Cs2SiH6 [Fm-3m] was studied in r²SCAN, where its mean reaction energy for full H2 release equals 0.74 eV per molecule and its relative mass loss Δm/m_0 on full H2 removal equals 2.02 %. Within r²SCAN, KGaH4 [Pnma] is found to have a mean reaction energy for full H2 release of 0.57 eV per molecule and a relative mass loss Δm/m_0 on full H2 removal of 3.57 %. MgAlH5 [P21/c] was studied in r²SCAN, where its mean reaction energy for full H2 release equals 0.42 eV per molecule and its relative mass loss Δm/m_0 on full H2 removal equals 8.95 %. Within r²SCAN, CsMgFeH7 [C2] is found to have a mean reaction energy for full H2 release of 0.66 eV per molecule and a relative mass loss Δm/m_0 on full H2 removal of 3.21 %. Within r²SCANh, LaSc(BH4)6 [Fm-3] is found to have a mean reaction energy for full H2 release of 0.36 eV per molecule and a relative mass loss Δm/m_0 on full H2 removal of 8.86 %. Sc(BH4)3 [Fm-3c] was studied in r²SCANh, where its mean reaction energy for full H2 release equals 0.28 eV per molecule and its relative mass loss Δm/m_0 on full H2 removal equals 13.52 %.